First-principles data

formula & space group & method & theoretical bandgap energy [eV] \\
\hline
Pd₄S & P4̄2₁c & AM05 & 0.0 \\